First-principles data

## a-HfO2 with a surface OH coverage of 6.7 per nm², SiCl4 adsorbed, A = 1.19 nm², P = 10 Pa
transition-state theory on ωB97M-V//r2SCAN+rVV10 results
remark: not checked against measurements; one patch of a glass that a learned potential made
log₁₀ of the equilibrium fractional surface coverage of the undissociated molecule at 250 °C, reactions excluded: -0.5